Simulation summary

The reaction AlI* + F* + SiI4(g) → AlI2* + SiFI3(g) at a top Al atom (originally bonded to 3 F and 3 O) on fluorinated (0001)-oriented alpha-phase Al$_2$O$_3$, fluorine areal density 10.2×10¹⁴ cm⁻² (in a rebuilt form of the surface, 1.37 nm² cell) was studied in r2SCAN+rVV10 (remark: not checked against measurements; a state may be metastable; the starting site has a lower form; the surface has many rebuilt forms, and lower ones may exist), where its ΔE$_{uptake}$ of the ligand equals -0.17 eV.
The reaction AlI* + F* + SiI4(g) → AlI2* + SiFI3(g) at a top Al atom (originally bonded to 5 F) on amorphous AlF3 (1.39 nm² cell) was studied in HSE06-D3(BJ)//r2SCAN+rVV10 (remark: not checked against measurements; one site of one small amorphous model), where its ΔE$_{uptake}$ of the ligand equals 0.02 eV.